DFT results

Compound, Space group, Method, Volume [Å³ per atom]
Mo₄Te₅Se₃, "Cm, No. 8", r2SCAN+rVV10, 24
MgCu₂GeO₄, "C2/m, No. 12", r2SCAN, 11
MgB2C2, Pnnm, r2SCAN, 9
ThMoTcGe2, I-4m2, PBEsol, 19
Sn2As2S5, P-3m1, r2SCAN, 23
GaInTi₅C₃, "R3m, No. 160", PBEsol, 13
PtSrO₂, "Pmmm, No. 47", r2SCAN, 14
Cu2Be13Te14, P2221, r2SCAN+rVV10, 22
SnPdRb₂Te₄, "I4/mcm, No. 140", r2SCAN+rVV10, 35
NiAs-type ScTe, -, r2SCAN+rVV10, 25
InC3Te, P-6m2, rev-vdW-DF2, 20
Al₂GaBO₆, "Pnma, No. 62", r2SCAN, 9
LaSbTe, "P4/nmm, No. 129", r2SCAN+rVV10, 31
MgAl2SiAs4, Pmc21, r2SCAN, 23
Sc₂CaSe₃, "Immm, No. 71", PBEsol, 21
AsTe2, P21/c, r2SCAN+rVV10, 31
AlZr₃B₅, "R32, No. 155", r2SCAN, 12
Ta3Ir4Al, P4/mmm, r2SCAN, 15
Pd₅BaSb₄, "C2/m, No. 12", r2SCAN, 24
Ba3Pb4Zr2O7S4, I4/mmm, r2SCAN, 20
In₈Ba₈O₁₉, "Cm, No. 8", r2SCAN, 17
KNaCuAsS4, I-4, r2SCAN+rVV10, 23
Rb3TaO3(O2), P21/c, r2SCAN0, 22
Al₂PN, "I4̄2d, No. 122", r2SCAN, 15